Simulation summary

r2SCAN on HSE06 geometries gives the vacancy-Sn pair (Va_Zn–Sn_In) in InGaZnO4 [P2/m] (Ga and Zn ordered in rows, charge 0, spin 1/2, on the In site with 6 O at a mean 2.19 Å, about C1 symmetry, nucleus: In with 6 O at 2.13 to 2.24 Å, 3.3 Å from the atom with the most spin) (remark: this charge is never the stable one; the isotropic part lacks core polarization) a Fermi contact hyperfine parameter a of ¹¹⁵In of -7.42 MHz and an axial hyperfine parameter b for indium-115 (with A∥ = a + 2b) of 0.14 MHz.

PBEsol on HSE06 geometries predicts that In-site Cu in bixbyite In2O3 (charge +1, spin 3/2, on the In site with 6 O at a mean 2.18 Å, about C1 symmetry, nucleus: In with 6 O at 2.11 to 2.26 Å, 3.97 Å from the atom with the most spin) (remark: the ground state is unsure; not a gapped ground state in this method; the isotropic part lacks core polarization) has a Fermi contact hyperfine parameter a of ¹¹⁵In of -34.8 MHz and an axial hyperfine parameter b for indium-115 (with A∥ = a + 2b) of -0.62 MHz.